compound  space group  case  theory  remark  calculated band gap [eV]
Mn2SbVO6  P21/c, no. 14  -  HSE06  not the ground state  2.8
intermetallic BaSr2Ca3  P4/mmm, no. 123  -  v2-sregTM  -  0.0
Mg2Ge3O8  C2/m  -  GW (G0W0 from r²SCAN)  -  6.2
calcium mercury oxide CaHgO2  R-3m, no. 166  (11-20) slab, film thickness 7.1 Å  HSE06  -  4.0
AuCu5  Cmmm  -  rMS-RPBEl  -  0.0
intermetallic ZrIr  Cmcm, no. 63  (001) slab, film thickness 6.5 Å  HISS  -  0.0
intermetallic V5CoPt4  P4/mmm, no. 123  (110) slab, film thickness 7.5 Å  HSE06  -  0.0
cesium sodium iodide CsNa2I3  C2/m, no. 12  -  HSE06  -  4.5